{"formula": "amorphous SrTiO3", "case": "reaction Sr-O + H2O → Sr-OH + H-O of one molecule with one Sr-O bond, at one 2.59 Å bond picked as typical, with the attacked Sr bonded to 7 O, and the leaving O to 1 Ti and 3 Sr at angles of 89°, 97° and 110° to the bond", "xc": "PBE0-D3(BJ) on r²SCAN+rVV10 geometries", "remark": "not checked against measurements; a learned potential made the glass; other bonds change too; the search is unsure in glasses with a metal", "E(pre-reaction complex) − E(empty glass) − E(free molecule) [eV]": -0.19}
{"formula": "SiN:H (Si-rich, amorphous, H content 13 at.%, model Si52N56H16)", "case": "reaction Si-N + H2O → Si-OH + H-N of one molecule with one Si-N bond, representative scissile bond of 1.71 Å, attacked Si center 4-fold coordinated by N, departing N 3-fold by Si, angled 105° and 117° from that bond", "xc": "rev-vdW-DF2 on r²SCAN+rVV10 geometries", "remark": "not checked against measurements; the glass is a bond-switching model", "E(pre-reaction complex) − E(empty glass) − E(free molecule) [eV]": -0.44}
{"formula": "low-k organosilicate glass (SiCOH) with a 1:3 CH3:Si ratio (Si30C10O55H30 supercell)", "case": "reaction Si-O + NH3 → Si-NH2 + H-O of one molecule with one Si-O bond, attack at Si bearing 3 O and 1 C, leaving O attached to 2 Si with a bond angle of 151°, at one 1.63 Å bond selected for a low-energy product", "xc": "r²SCAN on r²SCAN+rVV10 geometries", "remark": "not checked against measurements; the glass is a bond-switching model", "E(pre-reaction complex) − E(empty glass) − E(free molecule) [eV]": -0.04}
{"formula": "a-Si2N2O", "case": "reaction Si-O + HBr → Si-Br + H-O of one molecule with one Si-O bond, for cleavage of one 1.63 Å bond chosen for its low transition- and final-state energies, with attack on Si bound to 3 O and 1 N, the leaving O bridging 2 Si at 120°", "xc": "rev-vdW-DF2 on r²SCAN+rVV10 geometries", "remark": "not checked against measurements; a learned potential made the glass", "E(pre-reaction complex) − E(empty glass) − E(free molecule) [eV]": 0.30}
{"formula": "phosphosilicate glass with one P to eight Si (modelled as Si32P4O74)", "case": "reaction P=O + H2O → P(OH)-OH of one molecule with one P=O bond, at one 1.45 Å bond picked as typical, with the attacked P bonded to O at 1.45, O at 1.57, O at 1.57 and O at 1.58 Å, and the double bond's O to 1 P", "xc": "PBE0-D3(BJ) on r²SCAN+rVV10 geometries", "remark": "not checked against measurements; the glass is a bond-switching model", "E(pre-reaction complex) − E(empty glass) − E(free molecule) [eV]": -0.41}
{"formula": "densified amorphous SiO2", "case": "reaction Si-O + HF → Si-F + H-O of one molecule with one Si-O bond, at one 1.65 Å bond picked for a low transition state, with the attacked Si bonded to 4 O, and the leaving O to 2 Si at an angle of 124° to the bond", "xc": "r²SCAN+rVV10", "remark": "not checked against measurements; the glass is a bond-switching model", "E(pre-reaction complex) − E(empty glass) − E(free molecule) [eV]": -0.10}
{"formula": "hydrogenated a-SiCN containing 39 atom % H (Si36N22C28H54 supercell)", "case": "reaction Si-H + CH3OH → Si-OCH3 + H2 of one molecule with one Si-H bond, for a representative 1.5 Å bond between the Si under attack (bound to 1 H, 1 N, 2 C) and the leaving-group H (bound to 1 Si)", "xc": "r²SCAN on r²SCAN+rVV10 geometries", "remark": "not checked against measurements; the glass is a bond-switching model", "E(pre-reaction complex) − E(empty glass) − E(free molecule) [eV]": -0.30}
{"formula": "OSG (SiCOH) with two methyl groups per three Si atoms (modeled as Si27C18O45H54)", "case": "reaction Si-O + H2S → Si-SH + H-O of one molecule with one Si-O bond, single typical site: bond length 1.62 Å, Si under attack with 4 O neighbors, departing O with 2 Si neighbors and a bond angle of 139°", "xc": "rev-vdW-DF2 on r²SCAN+rVV10 geometries", "remark": "not checked against measurements; the glass is a bond-switching model", "E(pre-reaction complex) − E(empty glass) − E(free molecule) [eV]": -0.35}
{"formula": "hydrogenated amorphous silicon carbide (SiC:H) with 42% H (modelled as Si40C44H60)", "case": "reaction Si-CH3 + H2 → Si-H + CH4 of one molecule with one Si-CH3 bond, at one 1.88 Å bond picked as typical, with the attacked Si bonded to 4 C, and the leaving C to 3 H and 1 Si at angles of 109°, 112° and 113° to the bond", "xc": "PBE0-D3(BJ) on r²SCAN+rVV10 geometries", "remark": "not checked against measurements; the glass is a bond-switching model", "E(pre-reaction complex) − E(empty glass) − E(free molecule) [eV]": 0.11}
{"formula": "Si36F8O68 model of FSG (SiOF) containing 7 atom % F", "case": "reaction Si-F + H2 → Si-H + HF of one molecule with one Si-F bond, for a single 1.59 Å bond chosen for its low-energy transition state, bond lengths at the attacked atom Si–F 1.59 Å and Si–O 1.60, 1.60 and 1.62 Å, departing F bound to 1 Si", "xc": "r²SCAN on r²SCAN+rVV10 geometries", "remark": "not checked against measurements; the glass is a bond-switching model", "E(pre-reaction complex) − E(empty glass) − E(free molecule) [eV]": -0.04}
{"formula": "SiOCN (amorphous, 11 at% H, model formula Si40O40N18C10H14)", "case": "reaction Si-N + HCl → Si-Cl + H-N of one molecule with one Si-N bond, one representative 1.72 Å bond, attacked Si coordinated by 2 O and 2 N, leaving N by 3 Si at 122° and 127° to that bond", "xc": "PBE0-D3(BJ) on r²SCAN+rVV10 geometries", "remark": "not checked against measurements; the glass is a bond-switching model", "E(pre-reaction complex) − E(empty glass) − E(free molecule) [eV]": 0.53}
{"formula": "amorphous SiO2 containing one OH for every six silicon atoms (simulated as Si36O75H6)", "case": "reaction Si-OH + NH3 → Si-NH2 + H2O of one molecule with one Si-OH bond, at a representative 1.61 Å Si–O bond, with the attacked Si coordinated by 4 O, and the leaving O by 1 H and 1 Si at 125° to that bond", "xc": "rev-vdW-DF2 on r²SCAN+rVV10 geometries", "remark": "not checked against measurements; the glass is a bond-switching model", "E(pre-reaction complex) − E(empty glass) − E(free molecule) [eV]": -0.15}
{"formula": "borophosphosilicate glass with three B and two P to 14 Si (modelled as Si28B6P4O75)", "case": "reaction P-O + H2 → P-H + H-O of one molecule with one P-O bond, at one 1.56 Å bond picked as typical, with the attacked P bonded to 4 O, and the leaving O to 1 P and 1 Si at an angle of 143° to the bond", "xc": "PBE0-D3(BJ) on r²SCAN+rVV10 geometries", "remark": "not checked against measurements; the glass is a bond-switching model", "E(pre-reaction complex) − E(empty glass) − E(free molecule) [eV]": 0.26}
{"formula": "amorphous sp²-bonded BN", "case": "reaction B-N + NH3 → B-NH2 + H-N of one molecule with one B-N bond, at one 1.46 Å bond picked as typical, with the attacked B bonded to 3 N, and the leaving N to 3 B at angles of 106° and 128° to the bond", "xc": "PBE0-D3(BJ) on r²SCAN+rVV10 geometries", "remark": "not checked against measurements; the glass is a bond-switching model; other bonds change too; the molecule is no longer intact at the start", "E(pre-reaction complex) − E(empty glass) − E(free molecule) [eV]": -0.08}
{"formula": "OSG network (SiCOH) of composition Si22C22O33H66 with as many CH3 groups as silicon atoms", "case": "reaction Si-CH3 + H2O → Si-OH + CH4 of one molecule with one Si-CH3 bond, scission of one 1.84 Å bond chosen for its low-lying transition state, with 3 O and 1 C around the attacked silicon and 3 H and 1 Si around the leaving carbon, whose other bonds lie 111°, 111° and 112° from it", "xc": "r²SCAN on r²SCAN+rVV10 geometries", "remark": "not checked against measurements; the glass is a bond-switching model", "E(pre-reaction complex) − E(empty glass) − E(free molecule) [eV]": -0.27}
{"formula": "a-Al2O3", "case": "reaction Al-O + H2O → Al-OH + H-O of one molecule with one Al-O bond, representative scissile bond of 1.95 Å, attacked Al center 5-fold coordinated by O, departing O 3-fold by Al, angled 98° and 121° from that bond", "xc": "r²SCAN+rVV10", "remark": "not checked against measurements; a learned potential made the glass; other bonds change too; the search is unsure in glasses with a metal; includes a lasting rearrangement of the glass", "E(pre-reaction complex) − E(empty glass) − E(free molecule) [eV]": -0.19}